First-principles data

Task: estimate the ωB97M-V/SMD//B3LYP-D4 with 12 explicit outer waters and a learned potential's vibrations result for the aqueous conversion of [Ni(NO3)(OH)(H2O)4] (octahedral, triplet, ligand bound by 1 O) to [Ni(NO3)(OH)(H2O)3] (octahedral, triplet, ligand bound by 2 O) (balanced by liquid water; ligand, in any protonation state: nitrate) (remark: not checked against measurements; unsure by about 10 kJ/mol).
Answer: standard Gibbs energy change at 25 °C 5.0 kJ/mol

Q: What does ωB97M-V/SMD//B3LYP-D4 with no outer waters give for the aqueous conversion of [Zr(H3SiO4)2(OH)2(H2O)3] (pentagonal bipyramidal, singlet, ligand bound by 2 O, protonated at O ×6) to [Zr(H3SiO4)2(OH)2(H2O)] (trigonal bipyramidal, singlet, ligand bound by 2 O, protonated at O ×6) (balanced by liquid water; ligand, in any protonation state: silicate) (remark: not checked against measurements)?
A: The standard Gibbs energy change at 25 °C is -3.4 kJ/mol.

Q: What does ωB97M-V/SMD//B3LYP-D4 with no outer waters give for the aqueous conversion of [In(C2H3O3)(H2O)4]²⁺ (octahedral, singlet, ligand bound by 1 alcohol OH and 1 carboxyl O, protonated at coordinated alcohol O) to [In(C2H3O3)(H2O)5]²⁺ (pentagonal bipyramidal, singlet, ligand bound by 2 carboxyl O, protonated at alcohol O) (balanced by liquid water; ligand, in any protonation state: glycolate) (remark: not checked against measurements)?
A: The standard Gibbs energy change at 25 °C is -0.6 kJ/mol.

Task: estimate the LC-ωPBE-D3(BJ)/SMD//B3LYP-D4 with no outer waters result for the aqueous conversion of [Cu(C3H2O4)(OH)(H2O)2]⁻ (square pyramidal, doublet, ligand bound by 2 carboxyl O) to [Cu(C3H2O4)(OH)(H2O)3]⁻ (square pyramidal, doublet, ligand bound by 1 carboxyl O) (balanced by liquid water; ligand, in any protonation state: malonate) (remark: not checked against measurements).
Answer: standard Gibbs energy change at 25 °C 33.0 kJ/mol

Q: What does PBE0-D3(BJ)/SMD//B3LYP-D4 with no outer waters give for the aqueous conversion of [Sc(HO2)(H2O)5]²⁺ (distorted pentagonal bipyramidal, singlet, ligand bound by 1 O and 1 OH, protonated at coordinated O) to [Sc(HO2)(H2O)6]²⁺ (dodecahedral, singlet, ligand bound by 1 O and 1 OH, protonated at coordinated O) (balanced by liquid water; ligand, in any protonation state: peroxide) (remark: not checked against measurements)?
A: The standard Gibbs energy change at 25 °C is 19.3 kJ/mol.

Q: What does PBE0-D3(BJ)/SMD//B3LYP-D4 with no outer waters give for the aqueous conversion of [Cu(CH4N2S)(H2O)3]⁺ (distorted tetrahedral, singlet, ligand bound by 1 S) to [Cu(CH4N2S)(H2O)2]⁺ (T-shaped, singlet, ligand bound by 1 S) (balanced by liquid water; ligand, in any protonation state: thiourea) (remark: not checked against measurements)?
A: The standard Gibbs energy change at 25 °C is -7.6 kJ/mol.

Q: What does PBE0-D3(BJ)/SMD//B3LYP-D4 with no outer waters give for the aqueous conversion of [Ti(C7H4O3)(OH)2(H2O)2] (distorted octahedral, singlet, ligand bound by 1 carboxyl O and 1 phenolic O) to [Ti(C7H4O3)(OH)2(H2O)] (trigonal bipyramidal, singlet, ligand bound by 1 carboxyl O and 1 phenolic O) (balanced by liquid water; ligand, in any protonation state: salicylate) (remark: not checked against measurements)?
A: The standard Gibbs energy change at 25 °C is -3.0 kJ/mol.

Q: What does ωB97M-V/SMD//B3LYP-D4 with no outer waters give for the aqueous conversion of [Co(C4H4O4)(H2O)5] (octahedral, quartet, ligand bound by 1 carboxyl O) to [Co(C4H4O4)(H2O)4] (octahedral, quartet, ligand bound by 2 carboxyl O) (balanced by liquid water; ligand, in any protonation state: succinate) (remark: not checked against measurements)?
A: The standard Gibbs energy change at 25 °C is 7.2 kJ/mol.

Task: estimate the LC-ωPBE-D3(BJ)/SMD//B3LYP-D4 with no outer waters result for the aqueous conversion of [WO2(C3H2O4)(OH)(H2O)]⁻ (distorted octahedral, singlet, ligand bound by 2 carboxyl O) to [WO2(C3H3O4)(OH)2(H2O)]⁻ (octahedral, singlet, ligand bound by 1 carboxyl O, protonated at carboxyl O) (balanced by liquid water; ligand, in any protonation state: malonate) (remark: not checked against measurements).
Answer: standard Gibbs energy change at 25 °C 16.5 kJ/mol

Q: What does PBE0-D3(BJ)/SMD//B3LYP-D4 with no outer waters give for the aqueous conversion of [Zr(C4H3O6)(OH)(H2O)3] (pentagonal bipyramidal, singlet, ligand bound by 1 alcohol O and 2 carboxyl O, protonated at alcohol O) to [Zr(C4H4O6)(OH)2(H2O)] (octahedral, singlet, ligand bound by 1 alcohol OH and 2 carboxyl O, protonated at alcohol O and coordinated alcohol O) (balanced by liquid water; ligand, in any protonation state: L-tartrate) (remark: not checked against measurements)?
A: The standard Gibbs energy change at 25 °C is -0.2 kJ/mol.

Task: estimate the ωB97M-V/SMD//B3LYP-D4 with no outer waters result for the aqueous conversion of [Cu(C2H2N3)(H2O)5]⁺ (octahedral, doublet, ligand bound by 1 ring N) to [Cu(C2H3N3)(OH)(H2O)2]⁺ (square planar, doublet, ligand bound by 1 ring N, protonated at ring N) (balanced by liquid water; ligand, in any protonation state: 1,2,4-triazole) (remark: not checked against measurements).
Answer: standard Gibbs energy change at 25 °C 7.3 kJ/mol

Task: estimate the ωB97M-V/SMD//B3LYP-D4 with no outer waters result for the aqueous conversion of [PbCl4(H2O)]²⁻ (roughly square pyramidal, singlet) to [PbCl4]²⁻ (seesaw, singlet) (balanced by liquid water) (remark: not checked against measurements).
Answer: standard Gibbs energy change at 25 °C -22.1 kJ/mol

Q: What does ωB97M-V/SMD//B3LYP-D4 with no outer waters give for the aqueous conversion of [Fe(C3H11N2)(OH)(H2O)4]³⁺ (octahedral, sextet, ligand bound by 1 amine N, protonated at amine N) to [Fe(C3H11N2)(OH)(H2O)3]³⁺ (trigonal bipyramidal, sextet, ligand bound by 1 amine N, protonated at amine N) (balanced by liquid water; ligand, in any protonation state: 1,3-diaminopropane) (remark: not checked against measurements)?
A: The standard Gibbs energy change at 25 °C is 28.5 kJ/mol.

Q: What does r2SCAN-D4/SMD//B3LYP-D4 with no outer waters give for the aqueous conversion of [Co(C2H3O3)(H2O)4]⁺ (octahedral, quartet, ligand bound by 1 alcohol OH and 1 carboxyl O, protonated at coordinated alcohol O) to [Co(C2H3O3)(H2O)5]⁺ (octahedral, quartet, ligand bound by 1 carboxyl O, protonated at alcohol O) (balanced by liquid water; ligand, in any protonation state: glycolate) (remark: not checked against measurements)?
A: The standard Gibbs energy change at 25 °C is -2.6 kJ/mol.

Q: What does PBE0-D3(BJ)/SMD//B3LYP-D4 with no outer waters give for the aqueous conversion of [MoO2(C2H4NO2)(OH)(H2O)] (distorted octahedral, singlet, ligand bound by 1 O on N and 1 carbonyl O, protonated at amide N) to [MoO2(C2H4NO2)(OH)] (square pyramidal, singlet, ligand bound by 1 O on N and 1 carbonyl O, protonated at amide N) (balanced by liquid water; ligand, in any protonation state: acetohydroxamate) (remark: not checked against measurements)?
A: The standard Gibbs energy change at 25 °C is -4.1 kJ/mol.

Q: What does ωB97M-V/SMD//B3LYP-D4 with no outer waters give for the aqueous conversion of [In(HP2O7)(OH)(H2O)3]⁻ (octahedral, singlet, ligand bound by 2 phosphoryl O, protonated at phosphoryl O) to [In(HP2O7)(OH)(H2O)2]⁻ (trigonal bipyramidal, singlet, ligand bound by 2 phosphoryl O, protonated at phosphoryl O) (balanced by liquid water; ligand, in any protonation state: pyrophosphate) (remark: not checked against measurements)?
A: The standard Gibbs energy change at 25 °C is 17.0 kJ/mol.

Q: What does r2SCAN-D4/SMD//B3LYP-D4 with no outer waters give for the aqueous conversion of [Al(C2H5O7P2)(H2O)4] (octahedral, singlet, ligand bound by 2 phosphoryl O, protonated at alcohol O and phosphoryl O) to [Al(C2H6O7P2)(OH)(H2O)3] (octahedral, singlet, ligand bound by 2 phosphoryl O, protonated at alcohol O and phosphoryl O ×2) (balanced by liquid water; ligand, in any protonation state: 1-hydroxyethane-1,1-diphosphonate) (remark: not checked against measurements)?
A: The standard Gibbs energy change at 25 °C is 5.6 kJ/mol.

Task: estimate the ωB97M-V/SMD//B3LYP-D4 with no outer waters result for the aqueous conversion of [Ge(HO2)2(OH)4]²⁻ (octahedral, singlet, ligand bound by 2 O, protonated at O ×2) to [Ge(HO2)(O2)(OH)3]²⁻ (trigonal bipyramidal, singlet, ligand bound by 2 O, protonated at O) (balanced by liquid water; ligand, in any protonation state: peroxide) (remark: not checked against measurements).
Answer: standard Gibbs energy change at 25 °C 16.2 kJ/mol

Q: What does ωB97M-V/SMD//B3LYP-D4 with no outer waters give for the aqueous conversion of [Ce(HO2)2(H2O)5]⁺ (distorted tricapped trigonal prismatic, doublet, ligand bound by 2 O and 2 OH, protonated at coordinated O ×2) to [Ce(HO2)2(H2O)4]⁺ (square antiprismatic, doublet, ligand bound by 2 O and 2 OH, protonated at coordinated O ×2) (balanced by liquid water; ligand, in any protonation state: peroxide) (remark: not checked against measurements)?
A: The standard Gibbs energy change at 25 °C is -7.8 kJ/mol.

Task: estimate the ωB97M-V/SMD//B3LYP-D4 with 12 explicit outer waters and a learned potential's vibrations result for the aqueous conversion of [Zn(NH3)3(H2O)3]²⁺ (octahedral, singlet) to [Zn(NH3)3(H2O)2]²⁺ (trigonal bipyramidal, singlet) (balanced by liquid water) (remark: not checked against measurements; unsure by about 10 kJ/mol).
Answer: standard Gibbs energy change at 25 °C 7.0 kJ/mol

Task: estimate the LC-ωPBE-D3(BJ)/SMD//B3LYP-D4 with no outer waters result for the aqueous conversion of [Fe(CN)2(H2O)4] (octahedral, quintet, ligand bound by 2 C) to [Fe(CN)2(H2O)3] (trigonal bipyramidal, quintet, ligand bound by 2 C) (balanced by liquid water; ligand, in any protonation state: cyanide) (remark: not checked against measurements).
Answer: standard Gibbs energy change at 25 °C -10.1 kJ/mol

Q: What does PBE0-D3(BJ)/SMD//B3LYP-D4 with no outer waters give for the aqueous conversion of [Cu(S2O3)(H2O)3] (square pyramidal, doublet, ligand bound by 1 S and 1 sulfuryl O) to [Cu(S2O3)(H2O)2] (square planar, doublet, ligand bound by 1 S and 1 sulfuryl O) (balanced by liquid water; ligand, in any protonation state: thiosulfate) (remark: not checked against measurements)?
A: The standard Gibbs energy change at 25 °C is 6.4 kJ/mol.

Q: What does ωB97M-V/SMD//B3LYP-D4 with 12 explicit outer waters and a learned potential's vibrations give for the aqueous conversion of [ZrF3(OH)2(H2O)]⁻ (octahedral, singlet) to [ZrF3(OH)2(H2O)2]⁻ (pentagonal bipyramidal, singlet) (balanced by liquid water) (remark: not checked against measurements; unsure by about 10 kJ/mol)?
A: The standard Gibbs energy change at 25 °C is 19.0 kJ/mol.

Task: estimate the ωB97M-V/SMD//B3LYP-D4 with no outer waters result for the aqueous conversion of [Ti(C6H11NO4)(OH)2] (distorted octahedral, singlet, ligand bound by 1 alcohol O, 1 alcohol OH, 1 amine N and 1 carboxyl O, protonated at coordinated alcohol O) to [Ti(C6H10NO4)(OH)] (trigonal bipyramidal, singlet, ligand bound by 2 alcohol O, 1 amine N and 1 carboxyl O) (balanced by liquid water; ligand, in any protonation state: bicinate) (remark: not checked against measurements).
Answer: standard Gibbs energy change at 25 °C 6.6 kJ/mol